H-transfer step from adsorbed CH3CH2I to the W(110) surface, CH3CH2I* → CH3CHI* + H* by harmonic transition-state theory on r2SCAN+rVV10//rev-vdW-DF2 (remark: the same calculation in rev-vdW-DF2 missed its lab check on barriers; the path may rise further; only an estimate, as no saddle converged; a reactant or product has no intact minimum; further bonds break past the saddle) → log10 of the rate constant of the forward reaction in s⁻¹ at 200 °C 10.9, log10 of the rate constant of the forward reaction in s⁻¹ at 300 °C 11.0, log10 of the rate constant of the forward reaction in s⁻¹ at 400 °C 11.2, log10 of the reactive sticking coefficient at 300 °C 0.0
ruthenium (P63/mmc, #194), ordered alloy with cobalt at a site fraction x = 1/16 on the ruthenium sublattice, charge-neutral Ru15Co cell with P-6m2 symmetry, under [0001] uniaxial tensile stress, remaining stresses zero by r2SCAN → lateral strain normal to both the tensile axis and [2-1-10] at 10% elongation -1.7 %, lateral strain normal to both the tensile axis and [2-1-10] at 12.5% elongation -2.1 %
adsorbate-free (111) surface of CoSi2 with Si/Co/Si as its top three atomic layers, F atom (in C4F5; bonded to C; one of 5 alike) of reacted hexafluorobutadiene (split into C4F5 (on Co and Si) and F (on Si)), 0.91 nm⁻² coverage by r2SCAN ΔSCF on r2SCAN+rVV10 geometries (remark: not checked against measurements; other products may be lower) → core-level F 1s binding-energy shift (relative to F bonded to C in gaseous C4F6, a weighted mean over 6 such atoms, after adding the adsorbate-free surface's work function) -3.99 eV, initial-state part of the F 1s shift (relative to F bonded to C in gaseous C4F6, a weighted mean over 6 such atoms, after adding the adsorbate-free surface's work function) -1.35 eV, final-state (screening) part of the F 1s shift (relative to F bonded to C in gaseous C4F6, a weighted mean over 6 such atoms, after adding the adsorbate-free surface's work function) -2.64 eV
α-cristobalite SiO2(101) slab with 4.9 single Si–OH groups per square nanometer of surface, reaction O-H* + Si3H8 → O-SiH2(SiH3)* + SiH4 (first ligand exchange), periodic cell with a 1.63 nm² cross section by transition-state theory on r2SCAN+rVV10 (remark: this method missed its lab check on barriers) → base-10 logarithm of the forward reaction rate (s⁻¹ per vacant site) for the gaseous reactant at 1 Torr and 100 °C -17.5, base-10 logarithm of the forward reaction rate (s⁻¹ per vacant site) for the gaseous reactant at 1 Torr and 200 °C -13.8, base-10 logarithm of the forward reaction rate (s⁻¹ per vacant site) for the gaseous reactant at 1 Torr and 300 °C -11.3, base-10 logarithm of the forward reaction rate (s⁻¹ per vacant site) for the gaseous reactant at 1 Torr and 400 °C -9.5, decadic logarithm of the unimolecular rate constant (s⁻¹) for reaction of the adsorbed complex at 100 °C -12.0, decadic logarithm of the unimolecular rate constant (s⁻¹) for reaction of the adsorbed complex at 200 °C -7.0
thermal ALD of CuAl on Al/Cu-terminated η2-CuAl(001) (axes b < c < a) from Cu(P(CH3)3)(acac), then Al(CH3)3, then H2, doses: 10 Pa for 2 s then 100 Pa for 10 s then 100 Pa for 10 s, with 5 s purges, acac: acetylacetonate by a mean-field microkinetic model on rev-vdW-DF2 (worse than guessing on published processes) (remark: this model missed its lab check; growth from the precursor alone may be false; the model has no sink for the precursor's carbon, so any that stays limits growth; saturation is unsure, as dense layers rebuild the surface; growth, off the film's composition, with solid Al2O3 favoured; the co-reactant alone keeps depositing its own metal; not yet steady) → net GPC (Al, 400 °C) 3.3 atoms/nm², net GPC (Cu, 400 °C) 0.96 atoms/nm²
InAlP2 (space group P-4m2) with 12.5% of the Al atoms replaced by C (1.4×10²¹ cm⁻³), ordered-alloy crystal, periodically repeated neutral dopant, fixed undoped r2SCAN cell, mirror-only (m) site, no spin–orbit coupling by LAK on r2SCAN geometries (remark: not checked against measurements; another form is close in energy, and other methods may prefer it; one dopant per cell can't show mixed charge states) → number of itinerant carriers in the host bands per dopant 0.00
gaseous TiF2Cl, name: chlorodifluorotitanium by binary-encounter-Bethe (BEB) theory on G0W0 levels//ωB97X-D3(BJ) (remark: not checked against measurements) → peak value of the total electron ionisation cross-section Q_ion 8.91 Å², position of the maximum in the electron ionisation cross-section 90 eV
Si22C22O33H66 supercell representing low-k OSG (SiCOH) with one terminal methyl per Si, one Kr atom, most stable site in a single supercell, center 2.64 Å from the nearest unperturbed host atom, shortest guest–host distance d(Kr–H) = 2.80 Å, static by r2SCAN+rVV10 (remark: the glass is a bond-switching model) → Kr Bader charge 0.01 e, Δr_max of the host atoms 0.32 Å, strain energy E_strain of the host glass 0.03 eV
Co in place of Al at the Σ = 9 (221) symmetric tilt grain boundary (tilt axis [1-10]) in CsCl-type RuAl, 1 solute atom per 0.80 nm² by PBEsol (remark: not checked against measurements) → segregation energy at the most stable site, relative to a substitutional site in bulk RuAl (negative = favorable segregation) -0.54 eV
gaseous Nb(SH)4, name: tetrakis(sulfanyl)niobium by G0W0@ωB97X-D3(BJ)//ωB97X-D3(BJ) (remark: not checked against measurements) → negative of the energy of occupied level 1 relative to vacuum, counted from the highest, degenerate levels grouped 7.9 eV, negative of the energy of occupied level 2 relative to vacuum, counted from the highest, degenerate levels grouped 9.5 eV, negative of the energy of occupied level 3 relative to vacuum, counted from the highest, degenerate levels grouped 10.1 eV, negative of the energy of occupied level 4 relative to vacuum, counted from the highest, degenerate levels grouped 10.4 eV, negative of the energy of occupied level 5 relative to vacuum, counted from the highest, degenerate levels grouped 11.1 eV, negative of the energy of occupied level 6 relative to vacuum, counted from the highest, degenerate levels grouped 11.1 eV
amorphous indium gallium oxide with an atomic In:Ga ratio of 2:1, O atom (bonded to 1 In and 2 Ga; 2.32 Å from the defect) at interstitial H (charge -1; as a hydroxyl; nearest metals In at 2.4 Å, Ga at 2.4 Å, In at 2.6 Å, In at 2.6 Å and In at 3.1 Å) by HSE06 on r2SCAN geometries (remark: such values missed their lab check; a learned potential made the glass; metals trap two of the electrons, and in HSE06 such forms are almost never as stable as charge +1; includes a lasting rearrangement of the glass) → NQCC C_Q for ¹⁷O 6.05 MHz
the intermediate in the aqueous oxidation of the Si-H bond of Si(OSiH3)2(SiH3)-H (a cluster model of silicon's native oxide) by H2O2 with NH3, 3 further explicit waters, etchant at 1 mol/L, its parts already together, multistep oxidation; at this point: adduct by B3LYP-D4/C-PCM → Si(central)–H(leaving) bond length 1.490 Å
N in-diffusion at the ferromagnetic Co(0001) surface, 2 N adatoms per cell (4.2 per nm²), the least tightly bound one going from its lowest-energy absorbed state up to 2.15 Å deep to the lowest-energy one 2.15–4.3 Å deep, the rest staying on the surface by BEEF-vdW on rescaled rev-vdW-DF2 geometries (remark: not checked against measurements) → zero-point-exclusive overall barrier height 1.41 eV
α-aluminum oxide, Y–F defect pair (Y_Al–F_O), charge 0, spin 1/2, about C1 symmetry, nucleus: Al with 6 O at 1.77 to 2.00 Å, 3.6 Å from the atom with the most spin by r2SCAN on HSE06 geometries (remark: this charge is never the stable one) → ²⁷Al quadrupolar coupling constant -7.59 MHz, Voronoi spin population of the atom 0.006 electrons
amorphous 1:3:6 indium-gallium-zinc oxide, Zn atom (bonded to 4 O; to 5 O without the defect; 3.45 Å from the defect) at an O vacancy with one H 3.7 Å away (charge -1; as H on metal; the missing O was bonded to 1 Ga and 3 Zn; the metals nearest to the vacant site are Ga at 1.3 Å, Ga at 1.7 Å, Zn at 2.3 Å, Zn at 3.3 Å and Zn at 3.4 Å) by LAK on r2SCAN geometries (remark: such values missed their lab check; a learned potential made the glass; metals trap two of the electrons, and in HSE06 such forms are almost never as stable as charge +1) → ⁶⁷Zn quadrupolar coupling constant C_Q -15.7 MHz
Ti on Al's site with added H near the interface of amorphous Al2O3 on amorphous InGaZnO4, 1.3 Å into the amorphous Al2O3 from interface 1 by HISS (remark: one site in one model; shallow levels aren't counted; the passivant doesn't stay bonded at the defect; its depth differs with its charge) → most stable defect charge state with the Fermi energy at the amorphous InGaZnO4 valence-band edge 2 e, stable charge q with the Fermi energy at the amorphous InGaZnO4 conduction-band edge 1 e